Simulation summary

Task: estimate the rev-vdW-DF2 result for CH3CH2I(ads) → C2H5(ads) + I(ads) on Ru(0001) at a Cl precoverage of 5.9 nm⁻² (1.02 nm² surface supercell) (remark: not checked against measurements).
Answer: reaction energy at infinite separation of the adsorbed species -0.90 eV

Task: estimate the rev-vdW-DF2 result for the surface reaction CH3OH(ads) → CH3(ads) + OH(ads) on CH2CHCH2-covered Rh(111) (3.0 CH2CHCH2 per nm²) (1.01 nm² surface supercell) (remark: not checked against measurements).
Answer: reaction energy at infinite separation of the adsorbed species -0.15 eV